{"formula": "Ru(cyclo[C(CH2CH2)CHCHCHCHCH])(chd)* → Ru(chd)* + cyclo[C(CH2CH2)CHCHCHCHCH]* on Ru(10-15)", "case": "chd: 1,3-cyclohexadiene", "xc": "optB88-vdW//rev-vdW-DF2", "remark": "this method puts whole depositions too far uphill; a bond is so stretched that an adsorbate may be little more than its pieces", "reaction energy (each species adsorbed separately) [eV]": -1.04}
{"formula": "surface reaction SiH2OH_ads → SiH2_ads + OH_ads over Mo(110)", "xc": "r²SCAN+rVV10//rev-vdW-DF2", "remark": "not checked against measurements", "reaction energy (each species adsorbed separately) [eV]": -0.38}
{"formula": "methylated amorphous SiO2 with 2.8 Si-CH3/nm² and 1.4 OH/nm² (model of SiOCH)", "case": "reaction O-H* + Ru(acac)2(CO)2 → O-Ru(acac)(CO)2* + Hacac (Ru(acac)2(CO)2 = bis(acetylacetonato)dicarbonylruthenium), lateral cell area: 1.45 nm²", "xc": "optB88-vdW//r²SCAN+rVV10", "remark": "not checked against measurements; one patch of a glass that a learned potential made; the slab may have a lower form", "reaction energy (from the separated reactants to the adsorbed products) [eV]": -1.03, "reaction energy (from the separated reactants to the separated products) [eV]": 0.91, "reaction energy (from the separated reactants to the separated products, with the surface annealed) [eV]": 0.61, "desorption energy of the gaseous product [eV]": 1.94}
{"formula": "formation of SiH3SiH2SiH2* and HBr* from Si3H8* and Br* on the silicon-terminated TiSi(210) surface (indexed with b < c < a)", "xc": "optB88-vdW//rev-vdW-DF2", "remark": "not checked against measurements; an adsorbate has partly split", "reaction energy (each species adsorbed separately) [eV]": 1.08}
{"formula": "elementary step CF* -> C* + F* on the Rh(211) surface", "xc": "RPBE//rev-vdW-DF2", "remark": "not checked against measurements", "reaction energy (each species adsorbed separately) [eV]": -0.45}
{"formula": "reaction PH* → H* + P* on Mo/N-terminated β-Mo2N(001)", "xc": "rev-vdW-DF2", "remark": "not checked against measurements; the program warned about an electronic state", "reaction energy (each species adsorbed separately) [eV]": -0.55}
{"formula": "the reaction Ru(cyclo[CH2CHCHCHCHCH])(CO)3* → Ru(CO)3* + cyclo[CH2CHCHCHCHCH]* on Al-terminated RuAl(100)", "xc": "optB88-vdW//rev-vdW-DF2", "remark": "this method puts whole depositions too far uphill", "reaction energy (each species adsorbed separately) [eV]": -1.98}
{"formula": "non-crystalline SiOCN with 11 atom % H (represented by Si40O40N18C10H14)", "case": "reaction Si-C + NH3 → Si-NH2 + H-C of one molecule with one Si-C bond, one representative bond, r = 1.88 Å, attacked atom Si (neighbors O ×2, N ×1, C ×1), leaving atom C (neighbors H ×2, Si ×2, angles to the bond 106°/106°/129°)", "xc": "rev-vdW-DF2 on r²SCAN+rVV10 geometries", "remark": "the same calculation in r2SCAN+rVV10 missed its lab check on reaction energies; the glass is a bond-switching model", "reaction energy (from the free gas and the empty glass, negative if favourable) [eV]": 1.05}